amorphous HfO2 surface with an OH density of 6.7 nm⁻², inhibitor layer of methanesulfonic acid (bound by MeSO3H + OH* → CH3SO3* + H2O), supercell area of 1.19 nm² | ωB97M-V//r2SCAN+rVV10 (remark: r2SCAN+rVV10 missed its lab check on layers' densities and losses; one patch of a glass that a learned potential made) | differential adsorption reaction energy per molecule, 0 → 0.8 molecules/nm² (negative = exothermic) -1.43 eV | differential adsorption reaction energy per molecule, 0.8 → 1.7 molecules/nm² (negative = exothermic) -1.31 eV | differential adsorption reaction energy per molecule, 1.7 → 2.5 molecules/nm² (negative = exothermic) -1.27 eV | differential adsorption reaction energy per molecule, 2.5 → 3.3 molecules/nm² (negative = exothermic) -0.94 eV | differential adsorption reaction energy per molecule, 3.3 → 4.2 molecules/nm² (negative = exothermic) -0.64 eV | differential adsorption reaction energy per molecule, 4.2 → 5 molecules/nm² (negative = exothermic) 0.00 eV
clean ruthenium (0001) surface, inhibitor layer of CF3C2H4SH (bound by CF3C2H4SH → C3H4SF3* + ½ H2), supercell area of 1.57 nm² | r2SCAN+rVV10 (remark: this method missed its lab check on layers' densities and losses) | differential adsorption reaction energy per molecule, 0 → 0.6 molecules/nm² (negative = exothermic) -2.68 eV | differential adsorption reaction energy per molecule, 0.6 → 1.3 molecules/nm² (negative = exothermic) -2.66 eV | differential adsorption reaction energy per molecule, 1.3 → 1.9 molecules/nm² (negative = exothermic) -2.62 eV | differential adsorption reaction energy per molecule, 1.9 → 2.5 molecules/nm² (negative = exothermic) -2.68 eV | differential adsorption reaction energy per molecule, 2.5 → 3.2 molecules/nm² (negative = exothermic) -2.62 eV | differential adsorption reaction energy per molecule, 3.2 → 3.8 molecules/nm² (negative = exothermic) -2.70 eV
clean copper (111) surface, inhibitor layer of CF3COOH (bound by CF3COOH → C2O2F3* + ½ H2), supercell area of 1.48 nm² | rev-vdW-DF2//r2SCAN+rVV10 (remark: r2SCAN+rVV10 missed its lab check on layers' densities and losses) | differential adsorption reaction energy per molecule, 4 → 4.7 molecules/nm² (negative = exothermic) -0.62 eV | differential adsorption reaction energy per molecule, 4.7 → 5.4 molecules/nm² (negative = exothermic) -0.36 eV | differential adsorption reaction energy per molecule, 5.4 → 6.1 molecules/nm² (negative = exothermic) -0.55 eV | differential adsorption reaction energy per molecule, 6.1 → 6.7 molecules/nm² (negative = exothermic) 2.74 eV
amorphous SiO2 surface with an OH density of 4.1 nm⁻², inhibitor layer of phenylphosphonic acid (bound by PhPO3H2 + OH* → PC6H6O3* + H2O), supercell area of 1.45 nm² | r2SCAN+rVV10 (remark: this method missed its lab check on layers' densities and losses; one patch of a glass that a learned potential made; the slab has a lower form) | differential adsorption reaction energy per molecule, 0 → 0.7 molecules/nm² (negative = exothermic) -0.96 eV | differential adsorption reaction energy per molecule, 0.7 → 1.4 molecules/nm² (negative = exothermic) -0.76 eV | differential adsorption reaction energy per molecule, 1.4 → 2.1 molecules/nm² (negative = exothermic) -1.35 eV | differential adsorption reaction energy per molecule, 2.1 → 2.8 molecules/nm² (negative = exothermic) -0.48 eV | differential adsorption reaction energy per molecule, 2.8 → 3.4 molecules/nm² (negative = exothermic) -0.36 eV | differential adsorption reaction energy per molecule, 3.4 → 4.1 molecules/nm² (negative = exothermic) 0.06 eV
amorphous Al2O3 surface with an OH density of 7.2 nm⁻², inhibitor layer of bis(dimethylamino)dimethylsilane (bound by SiMe2(NMe2)2 + H* → SiC4H12N* + C2H7N), supercell area of 1.11 nm² | HSE06-D3(BJ)//r2SCAN+rVV10 (remark: r2SCAN+rVV10 missed its lab check on layers' densities and losses; one patch of a glass that a learned potential made; the full layer is bonded otherwise than a lone molecule; the slab has a lower form) | differential adsorption reaction energy per molecule, 0.9 → 1.8 molecules/nm² (negative = exothermic) -1.36 eV | differential adsorption reaction energy per molecule, 1.8 → 2.7 molecules/nm² (negative = exothermic) -0.56 eV